Calculated properties

Calculations on SrTi(BO3)2 (P63/m) with HSE06 yield a theoretical minimum direct band gap of 4.90 eV.

Calculations on Hg2TeI (#15) with HSE06 yield a theoretical band gap of 1.57 eV.

With r²SCAN, we obtain for scheelite-type NaIO4 (I41/a) a theoretical minimum direct band gap of 2.68 eV.

Calculations on Y2H5Cl (R3m) with HSE06 yield a theoretical minimum direct band gap of 2.45 eV.

Calculations on Mn2FeWO6 (#146) with r²SCAN yield a formation energy of -1.99 eV per atom.

Calculations on Mg4Se3 (#215) with r²SCAN yield an atomic volume of 26.7 Å³/atom.

Calculations on Cs2NiO3 (Cmme) with r2SCAN+rVV10 yield a mass density of 4.78 g/cm3, an energy above the lowest-energy combination of other phases of 47 meV/atom and an atomisation energy per atom of 3.76 eV per atom.

With r2SCAN+U, we obtain for FeAsO4 (Cmcm) (element: Li) a mean binding energy of lithium in the interstices of 3.25 eV per atom, an average open-circuit voltage (OCV) for Li insertion of 3.25 V, a ΔV/V0 on Li insertion of 9.3 %, an incorporated Li content x (atoms/f.u.) of 1 and an average voltage V_ave on Li uptake of 3.25 V.

With r2SCAN+U fit to orders, Monte Carlo, we obtain for MnPdF4 (#47) (transition: Curie) a Curie temperature from exchange parameters fitted to energies of magnetic configurations of 242 K.

With constrained RPA (on PBEsol's bands without spin), we obtain for MgRhF7 (#74) a partially screened Coulomb interaction U of the frontier d bands (cRPA) of 4.5 eV, an on-site exchange interaction J of the frontier d bands in the constrained random-phase approximation of 0.24 eV, a cRPA U/W ratio of the frontier d bands of 10.25 and an interionic electron-transfer cost normalised to the hopping-induced spread of the orbitals of 11.04.

Calculations on inverse spinel NiMn2O4 (#74) with r²SCAN yield a formation energy of -1.82 eV per atom.

With r2SCAN+U, we obtain for Ba2Y2Mn4O11 (#65) a mass density of 6.02 g/cm3 and an energy above the lowest-energy combination of other phases of 16 meV/atom.

Calculations on AlOCl (#59) with HSE06 yield a theoretical minimum direct band gap of 7.61 eV.

With r2SCAN+U, we obtain for MgFeMo2O8 (#12) a maximum local moment m_max of 3.44 μ_B, a net magnetization of 0.00 T and an energetic preference for ferromagnetism over the lowest-lying alternative ordering of -3 meV per magnetic atom.

With PBE, we obtain for SbBO3 (I41) a theoretical band gap of 4.03 eV.

Calculations on Rb4OBr2 (I4/mmm) (temperature: 300, carriers: electrons, doping: 19) with r²SCAN yield an AMSET electron mobility along the second-best axis at 300 K of 10 cm2/V·s, a relative contribution of polar optical phonons to electron scattering in the pure crystal at 300 K of 100 %, a Fröhlich scattering rate for electrons in the pristine material at 300 K of 436.6 per ps, an AMSET carrier mobility at an n-type doping level of 10¹⁹ cm⁻³ and T = 300 K of 38 cm2/V·s, an electrical conductivity at an electron concentration of 10¹⁹ cm⁻³ and 300 K (AMSET) of 61 S/cm and a maximum figure of merit zT under electron doping at 300 K using an assumed lattice thermal conductivity of 0.07.